Calculated properties

crystal  space group  system  method  remark  result
elemental silicon-I  -  Sc interstitial defect (Sc_i), charge 0, spin 3/2, about Td symmetry, nucleus: Si with 4 Si at 2.35 to 2.36 Å, 8.06 Å from the atom with the most spin, mean of 24 alike  PBEsol on HSE06 geometries  the ground state is unsure; sensitive to the k-mesh  integrated spin magnetization in the atom's Voronoi volume 0.008 electrons
4H-carborundum  -  Fe interstitial defect (Fe_i), 4H polytype, charge 0, spin 1, about C3v symmetry, nucleus: Si with 4 C at 1.81 to 1.89 Å, 3.86 Å from the atom with the most spin, mean of 3 alike  DD-PBE0 on HSE06 geometries  -  integrated spin magnetization in the atom's Voronoi volume 0.003 electrons
beta-trisilicon tetranitride  P6_3/m, no. 176  O interstitial defect (O_i), charge +1, spin 1/2, about C1 symmetry, nucleus: Si with 4 N at 1.69 to 1.80 Å, 1.8 Å from the atom with the most spin, the higher in isotropic coupling's size of 2 such  r2SCAN on HSE06 geometries  -  integrated spin magnetization in the atom's Voronoi volume -0.006 electrons
monoclinic hafnium(IV) oxide  -  Ti substitutional on Hf (Ti_Hf), charge -1, spin 1/2, about C1 symmetry, nucleus: Hf with 7 O at 2.04 to 2.29 Å, 3.22 Å from the atom with the most spin  PBEsol on HSE06 geometries  -  integrated spin magnetization in the atom's Voronoi volume 0.002 electrons
α-quartz silicon(IV) oxide  -  defect pair of a missing Si atom and a missing O atom (v_Si–v_O), charge -1, spin 1/2, about C1 symmetry, nucleus: Si with 4 O at 1.60 to 1.65 Å, 3.74 Å from the atom with the most spin  HSE06 hybrid DFT  -  integrated spin magnetization in the atom's Voronoi volume 0.008 electrons; s-projected spin magnetization within the atom's PAW sphere -0.001 electrons; p-orbital spin population in the atom's PAW sphere 0.001 electrons; d-orbital spin population in the atom's PAW sphere 0.007 electrons